Calculated properties

[DFT-HSE06] m-ZrO2, Nb substitutional on Zr neighboring a vacant O site, charge -1, spin 1, on the O site with 4 Zr at a mean 2.21 Å, about C1 symmetry, nucleus: O with 2 Zr at 2.01 to 2.09 Å and 1 Nb at 2.14 Å, 2.14 Å from the atom with the most spin: a_iso(¹⁷O) = 2.57 MHz, A_dip(¹⁷O) (A∥ = A_iso + 2A_dip) = -1.52 MHz, ¹⁷O NQCC = -1.36 MHz, η = 0.39, site spin magnetisation (Voronoi-cell integration) = 0.070 electrons, PAW-sphere s spin population of the atom = -0.001 electrons
[r²SCAN+rVV10] a-InGaZnO4 with 6.9 surface OH sites per nm², band of the C-C stretch of CH3 bonded to C (mixed with the rock of CH3 bonded to C; skeletal bend at C bonded to three C and N; the highest in wavenumber of 3 such; 2 modes per cell) at the reacting site before the step O-H* + O-SiH2(NHtBu)* → (O)2SiH2* + tBuNH2 (earlier: SiH2(NHtBu)2 binds at O-H and loses NHtBu as tBuNH2), simulation cell of 1.2 nm² (remark: such values missed their lab check in r2SCAN+rVV10; one small patch, and a learned potential made the glass): mean harmonic wavenumber weighted by IR intensity = 1242 cm^-1
[B3LYP-D4/C-PCM] the aqueous cleavage of the Ge-Si bond of GeH(OH)2-SiH3 (a cluster model of SiGe) by HF with H3O⁺, 3 further explicit waters, etchant at 1 mol/L, its parts already together, associative path (remark: this method missed its lab check; ωB97M-V's barriers for Ge and SiGe are far above those from measured etch rates): ΔG(lower → upper point) at T = 25 °C using the barrier-determining pair from ωB97M-V = 188.6 kJ mol⁻¹
[LAK on r²SCAN geometries] amorphous In-Ga oxide (In:Ga = 1:1), O atom (bonded to 1 In and 2 Ga; 2.24 Å from the defect) at an O vacancy (charge +2; the missing O was bonded to 3 In and 1 Ga; nearest metals In at 2.4 Å, In at 2.5 Å, Ga at 2.7 Å, In at 2.7 Å and Ga at 3.2 Å) (remark: such values missed their lab check; a learned potential made the glass; the structure isn't a minimum in HSE06): C_Q(¹⁷O) = 4.45 MHz
[TASK on r²SCAN geometries] SiGe (space group F-43m) doped with 3.7×10²⁰ cm⁻³ O occupying 1.56% of the Ge sublattice, ordered alloy, periodic array of neutral dopants, at the undoped r2SCAN lattice, site symmetry mm2, no spin-orbit coupling (remark: not checked against measurements; one dopant per cell can't show mixed charge states): ratio of free-carrier concentration in the host bands to dopant concentration = 0.00
[binary-encounter-Bethe (BEB) theory on G0W0 levels//ωB97X-D3(BJ)] gaseous AsH(OMe), name: hydrido(methoxo)arsenic (remark: not checked against measurements): total ionisation cross section σ_ion for 10 eV electrons = 0.217 Å², total ionisation cross section σ_ion for 12 eV electrons = 0.623 Å², total ionisation cross section σ_ion for 15 eV electrons = 1.73 Å², total ionisation cross section σ_ion for 20 eV electrons = 3.71 Å², total ionisation cross section σ_ion for 30 eV electrons = 6.57 Å², total ionisation cross section σ_ion for 50 eV electrons = 8.77 Å²
[RPBE//r²SCAN+rVV10] CoF2(110) slab, reaction Co* + 2 F* + Hacac(g) → Co vacancy + CoF(acac)(g) + HF(g) at a top Co atom (originally bonded to 5 F), cell area 1.25 nm² (remark: r2SCAN+rVV10 missed its lab check on which materials etch; its electronic state is in doubt): overall reaction energy, normalised to the number of atoms removed = 1.31 eV
[DFT-HSE06] tetragonal PbTiO3, Pd interstitial defect (remark: a lower state may be missing; less sure for a partly filled d or f shell; a charge may not be stable; the host's gap is unsure; this method missed its lab check): (2+/+) level relative to the valence band maximum = 2.10 eV, (2+/+) level's depth below the conduction band minimum = 1.02 eV, (+/0) level relative to the valence band maximum = 2.27 eV, (+/0) level's depth below the conduction band minimum = 0.85 eV
[HSE06 on r²SCAN geometries] amorphous In-Ga-Zn oxide (In:Ga:Zn = 2:1:1), O atom (neighbours In at 2.16 Å (which has 6 O), In at 2.20 Å (4 O), In at 2.30 Å (6 O), In at 2.32 Å (6 O); 3.62 Å from the defect) at an O vacancy holding one H (charge 0; as H on metal; the missing O was bonded to 3 In and 1 Zn; nearest metals In at 2.0 Å, In at 2.1 Å, In at 2.4 Å, Zn at 2.5 Å and Zn at 3.5 Å) (remark: a learned potential made the glass; it may ionize in a larger cell; this form is never the stable one in HSE06): integrated s spin density within the atom's PAW sphere = 0.008 electrons, np↑ − np↓ within the atomic PAW sphere = 0.050 electrons
[r²SCAN+rVV10] monoclinic (P21/c) ZrO2 with Al on 12.5% of the cation sites and compensating vacancies on 3.12% of the O sites, clamped to the polar phase's (001) plane at 0% biaxial strain, in its own lowest orientation, one quasi-random Zr28Al4O62 cell: Q_Bader(Al), mean = 2.60 e, Q_Bader(Zr), mean = 2.67 e, Q_Bader(O), mean = -1.37 e
[DFT-HSE06] ScAl7N8 in Cm, no. 8, Ce substitutional on Sc, ordered alloy (remark: this charge state isn't settled): r_min(Ce–N), charge state q = +2 = 2.11 Å, off-centre displacement of the Ce atom at charge +2 = 0.16 Å
[HSE06 on r²SCAN+rVV10 geometries] wurtzite GaN with Be on 16.7% of the cation sites and Si on 16.7% of the cation sites, stress-free, one quasi-random Ga32Be8Si8N48 cell (remark: this method missed its lab check): calculated E_gap (counting any defect levels) = 3.58 eV